S2 Sb1 (C2/m, No. 12), +1.5% equibiaxial strain in (001) by r²SCAN+D3(BJ) => effective mass of electrons 0.73 mₑ
C₇H₈N₄Te (P2₁, No. 4), -3% equibiaxial strain in (010) by HISS => effective mass of electrons 4.05 mₑ
As1 K1 Se1 Te1 (R3m, No. 160) by DFT-PBEsol => effective mass of electrons 0.12 mₑ
Ag2 Ge1 S4 Zn1 (I-42m, No. 121) by DFT-r2SCAN => effective mass of electrons 0.18 mₑ
C₅H₇N₁₁O₆ (P-1, No. 2) by r²SCAN+D3(BJ) => effective mass of electrons 4.53 mₑ
Se (C2/c), +0.5% biaxial strain in the (001) plane by rev-vdW-DF2 => effective mass of electrons 0.65 mₑ
C₁₀H₁₀Cl₂CdN₆O₂ (P-1, No. 2), (001) plane strained biaxially by +2.4%, remaining dimensions unchanged by rVV10 (remark: doubtful) => effective mass of electrons 4.35 mₑ
SbNO (I212121), -3% uniaxial strain along [001] by DFT-PBEsol => effective mass of electrons 0.43 mₑ
ZnAl₂O₄ spinel (Fd-3m, No. 227), (111) plane strained biaxially by +3.6%, remaining dimensions unchanged by DFT-r2SCAN => effective mass of electrons 0.34 mₑ
La4 O8 Pt1 (Cmmm, No. 65), with the lattice vectors of La₄NiO₈ by DFT-r2SCAN => effective mass of electrons 0.57 mₑ
Se2 Te1 Zn3 (P3m1, No. 156) by DFT-r2SCAN => effective mass of electrons 0.12 mₑ
LuSiO (R-3m) by DFT-r2SCAN (remark: doubtful) => effective mass of electrons 0.83 mₑ
Ag1 Al1 Se2 (Pna2₁, No. 33), with the lattice vectors of AgAlS₂ by DFT-HSE06 (remark: doubtful: a control may not isolate what it is meant to, or may not be quite as described) => effective mass of electrons 0.21 mₑ
Ga2 Ge1 O6 Si1 (P31m, No. 157) by DFT-r2SCAN => effective mass of electrons 0.33 mₑ
Se2 W1 (P-6m2, No. 187), external pressure of 2 GPa by rev-vdW-DF2 => effective mass of electrons 0.52 mₑ
Cd1 Pb3 Sn1 Te5 (R-3m, No. 166), R3m ordered phase, 14% dissimilar pairs by DFT-PBEsol (remark: doubtful: the gap is so narrow that the bands may be inverted) => effective mass of electrons 0.43 mₑ